| crystal | space group | case | functional | remark | result |
|---|---|---|---|---|---|
| GaAl₆N₃As₄ | R3m | - | DFT-HSE06 | doubtful: it includes the strain energy of another functional's geometry | formation energy per atom -0.42 eV per atom |
| Ta2Nb7 | C2/m | -1% biaxial strain in the (100) plane | DFT-HSE06 | - | D(E) averaged from about 0.2 eV below to about 0.2 eV above EF 1.151 states/eV per atom; strain-induced change in total energy 2.139 meV atom⁻¹; average in-plane stress (tensile positive) -1.669 GPa |
| Ba2Cd2Au4ZnCu | C222 | - | DFT-HSE06 | doubtful | D(E) averaged from about 0.2 eV below to about 0.2 eV above EF 0.327 states/eV per atom |
| Li₂BaSrAs₂ | P3̄m1 | cell parameters taken from Li₂BaSrP₂ | N12 | - | theoretical minimum direct energy gap 0.748 eV |
| MnIr3 | P2/m | - | DFT (LDA) | - | D(E) averaged from about 0.4 eV below to about 0.4 eV above EF 1.108 states/eV per atom; maximum site-projected spin moment 2.697 μB |
| LaPtInGa₂ | F222 | - | HISS | - | theoretical energy gap 0.00 eV |
| BaZnAsF | P4/nmm | - | GW (G₀W₀@PBE) | - | theoretical minimum direct energy gap 0.901 eV |
| FeSc₃N | Pm3̄m | - | SCAN | - | volume 16.7 Å³ per atom |
| InGaAlSb₃ | P3m1 | - | mBJ | - | effective mass of electrons 0.06 m0 |
| BaIr | P6₃/mmc | - | DFT-r2SCAN | - | D(E) averaged from about 0.2 eV below to about 0.2 eV above EF 0.426 states/eV per atom; average vF 6.934 10⁵ m/s; Drude plasma energy ħω_p averaged over directions 5.010 eV; intraband plasma frequency ωp (E ∥ ab) 1.727 eV; c-axis unscreened plasma energy 8.327 eV; mean ρ0 × λ over crystal directions 18.96 10⁻¹⁶ Ω m² |
| ZnHg₃S₃Se | R3m | - | Stillinger-Weber (force field) | - | bulk modulus K 73 GPa |
| Mo₅CuAl₂ | P4̄m2 | - | r²SCAN+SOC | - | theoretical energy gap 0.00 eV |